DFT results

1. monoclinic Hf₂Ta₃Nb₃C₈ (C2/m, monoclinic), N on the C site (N_C) (next to 1 Hf, 2 Nb and 3 Ta), 6.25% N substitution: r2SCAN D(E) averaged from about 0.4 eV below to about 0.4 eV above E_F 0.293 states/eV per atom
2. monoclinic Ba₅CrN₅ (C2/m, monoclinic), Si on the N site (Si_N) (site 1 of 3), 1-in-20 replacement: r2SCAN cell parameter a 10.60 Å, cell length b 11.81 Å, c lattice constant 9.714 Å, ⟨d_NN⟩ (dopant site, 6-fold coordination) 3.092 Å, lattice volume change on a per-atom basis 4.445 %
3. BiInO3 (Pnma), (001) surface, 5.6 Å film: LDA CBM depth below vacuum 3.19 eV
4. monoclinic Ti₁₀VSb₅ (C2, monoclinic), neutral Ti vacancy defect (Va_Ti) (6-fold site), pure-element reservoirs, 32-atom supercell: HSE06 (remark: doubtful: it includes the strain energy of another functional's geometry) formation energy 1.38 eV